DFT results

compound & space group & case & functional & remark & result \\
\hline
InZn3AgS5 & P1, no. 1 & - & DFT (r2SCAN) & - & energy of formation -0.8 eV per atom \\
ZrHfO & P21/c, no. 14 & (011) surface plane, slab: large & the study of adsorption in HSE06+D4 (starting from r2SCAN's structures) & - & adsorption energy of H by HSE06+D4 -0.91 eV \\
Ir3MnDy2 & P63/mmc, no. 194 & - & DFT (r2SCAN) & - & root-mean-square Fermi velocity 1.70 10⁵ m/s; plasma frequency along a 1.73 eV; plasma frequency along b 1.73 eV; plasma frequency along c 1.60 eV \\
MoCeF6 & P312, no. 149 & - & r2SCAN+U & - & volume 17 Å³ per atom \\
kesterite SnZnCuAgSe4 & - & - & DFT (r2SCAN) & - & density 5.65 g/cm³; energy above competing phases 13 meV/atom; cohesive energy 3.15 eV/atom \\
Ag2MoO4 & Fd-3m & (310) surface & r2SCAN+U+rVV10 & - & surface energy 0.7 J/m² \\
ReCaB4 & Cmmm, no. 65 & - & DFT (r2SCAN) & - & bulk modulus 209 GPa \\
Pt2YGe & Pnma, no. 62 & (110) surface plane & r2SCAN+rVV10 & - & surface energy 1.6 J/m² \\
PtIr16Hf15La8 & P-4m2, no. 115 & - & DFT (r2SCAN) & - & density 13.20 g/cm³; energy above competing phases 50 meV/atom; cohesive energy 7.06 eV/atom; states at Fermi level 0.93 per eV per atom \\
ordered Mg0.5Cd0.25Zn0.25Se & I-42m, no. 121 & neutral vacancy on the Cd sublattice & r2SCAN+rVV10 & - & change of the net moment by a vacancy 2 μB \\
Ti4ZrN6 & Cmcm, no. 63 & (001) surface plane & DFT-PBEsol & - & surface energy 1.8 J/m² \\
stannite HgCu2GeS4 & - & - & r2SCAN+rVV10 & - & energy of formation -0.4 eV per atom \\
Co16Ta6Si7 G phase & - & (110) surface plane & DFT (r2SCAN) & - & adsorption energy of H by r2SCAN -1.02 eV; adsorption energy of OH by r2SCAN -2.056 eV; adsorption energy of H less that of OH by r2SCAN 1.04 eV \\
InAl3P4 & P-43m & Fe on Al's site & the study of a defect in HSE06 (in r2SCAN's lattice) & - & defect's acceptor level by HSE06, above the valence-band top 0.98 eV; defect's deepest level by HSE06, from the nearer band edge 0.98 eV \\
NiSiO3 & C2/c, no. 15 & neutral vacancy on the O sublattice & DFT (r2SCAN) & - & change of the net moment by a vacancy 0.00 μB \\
Ga2Ni3Sc & P63/mmc, no. 194 & - & DFT (r2SCAN) & - & bulk modulus 147 GPa \\
Zr3Ge2 & P4/mbm & - & DFT-PBEsol & - & density 7.36 g/cm³; energy above competing phases -9 meV/atom; states at Fermi level 0.79 per eV per atom \\
calcium ferrite-type Al2MgO4 & Pnma, no. 62 & - & a fit to the RPA's screening (on r2SCAN's bands) & - & inverse range of the screening 1.49 Å⁻¹ \\
Ru3V2Mg & P4/mmm, no. 123 & - & r2SCAN+rVV10 & - & elongation of the equilibrium shape 1; flatness of the equilibrium shape 1.31; share of the equilibrium shape on its main form of face 25 %; mean surface energy of the equilibrium shape 2.75 J/m²; formation energy of a 5 nm particle -0.047 eV per atom; sphericity of the equilibrium shape 0.95 \\
Ga3RhCe & Cmcm, no. 63 & - & DFT (r2SCAN) & - & largest atomic moment 0.92 μB; magnetisation 0.00 T; size of the spin polarisation at Fermi level 0.00 %; lead of parallel spins over the best other order -5 meV per magnetic atom \\
orthorhombic RuSrO3 & - & (010) surface plane & DFT (r2SCAN) & - & adsorption energy of H by r2SCAN -0.92 eV; adsorption energy of CH3 by r2SCAN 0.15 eV; adsorption energy of H less that of CH3 by r2SCAN -1.07 eV \\
Mn3Pt & P63/mmc & - & DFT (r2SCAN) & - & shear modulus 66 GPa; Young's modulus 167 GPa \\
PtSrSi & P213, no. 198 & - & DFT (r2SCAN) & - & volume 23 Å³ per atom \\
ordered Zr0.5Ti2.5N2 & C2/m, no. 12 & - & DFT (r2SCAN) & - & calculated band gap 0.0 eV \\
Bi2SiTe4 & R-3m, no. 166 & - & hybrid DFT (HSE06) & - & calculated least direct gap 0.83 eV; calculated band gap with spin-orbit coupling 0.00 eV \\
In4CuSr & Cmcm, no. 63 & - & DFT (r2SCAN) & - & shear modulus 27 GPa; Young's modulus 68 GPa \\
Bi7TiSb24Se48 & Cm & - & r2SCAN+rVV10 & - & volume 28 Å³ per atom \\
In5LiS8 & F-43m, no. 216 & - & hybrid DFT (HSE06) & - & calculated least direct gap 1.72 eV; calculated band gap with spin-orbit coupling 1.67 eV \\
WN2 & P6422, no. 181 & neutral vacancy on the N sublattice, N-rich limit & DFT (r2SCAN) & - & defect formation energy 2.4 eV \\
Zn2MgTe3 & Cc, no. 9 & - & HSE06+D3 & - & calculated band gap 2.7 eV \\
stannite Cu2ZnSiTe4 & I-42m & (001) surface & HSE06, as a correction to r2SCAN+rVV10 & about 0.3 eV more on a face of like energy & ionisation energy by HSE06 4.78 eV; electron affinity by HSE06 3.75 eV \\
TaRuSb & F-43m & start: r²SCAN & G0W0 from r2SCAN & - & least direct gap by G0W0 from r2SCAN 2.15 eV; excess of the least direct gap over the band gap by G0W0 from r2SCAN 1.21 eV \\